Computed values

InGaAlN3 (Cm) by PET-OMAD-S (machine-learned potential) → incompressibility 167 GPa
O8Zn6Zr (Fm-3m, no. 225) by MACE-MPA-0 (machine-learned potential) → incompressibility 135 GPa
CaCl6LaNa (P3, no. 143) by HISS → incompressibility 42 GPa
Ga2LaSrZn2 (P-3m1, no. 164) by SevenNet-l3i5 (machine-learned potential) → incompressibility 44 GPa
Cd3ZnS3Se (Pm) by DFT-PBEsol → incompressibility 62 GPa
Pb3Si2 (R-3m, no. 166) by DFT-PBEsol → incompressibility 41 GPa
Mo8SiGe3 (P422) by PET-MAD-S 1.6 (machine-learned potential) → incompressibility 199 GPa
As3Ga2In2Sb (C2, no. 5) by PET-MAD-S 1.6 (machine-learned potential) → incompressibility 54 GPa
Se3Sn2TeZn2 (C2, no. 5) by DFT-PBEsol → incompressibility 33 GPa
C3Nb2V (P4/mmm, no. 123) by DFT-PBEsol → incompressibility 316 GPa
Tl2PdCl3Br (Amm2) by MACE-MPA-0 (machine-learned potential) → incompressibility 11 GPa
BiF8Li5 (C2/m, no. 12) by SevenNet-0 (machine-learned potential) → incompressibility 40 GPa
NaPPtS4 (I4/mcm, no. 140) by MACE-MPA-0 (machine-learned potential) → incompressibility 25 GPa
NbPd (P4/mmm) by DFT-r2SCAN → incompressibility 207 GPa
Ta5Co (Cmmm) by MACE-MPA-0 (machine-learned potential) → incompressibility 191 GPa
ordered Ta0.5Nb0.5Ni (P4/mmm, no. 123) by PET-OMAD-S (machine-learned potential) → incompressibility 199 GPa
N4NbTi3 (Pmmm, no. 47) by MACE-MPA-0 (machine-learned potential) → incompressibility 262 GPa
AsCu3Mg2 (R-3m, no. 166) by SevenNet-0 (machine-learned potential) → incompressibility 95 GPa
Zr2InN (R-3m) by DFT-r2SCAN → incompressibility 140 GPa
As2SeTe2 (P21/m, no. 11) by DFT-PBEsol → incompressibility 23 GPa
Co4P4S3Se (R3, no. 146) by DFT-PBEsol → incompressibility 172 GPa
MoSnTi6 (Pm-3, no. 200) by DFT-HSE06 → incompressibility 135 GPa
Ir3RhTa2Ti2 (Fmmm, no. 69) by MACE-MPA-0 (machine-learned potential) → incompressibility 221 GPa
BaH2Pd (R-3m, no. 166) by PET-OMat-S (machine-learned potential) → incompressibility 28 GPa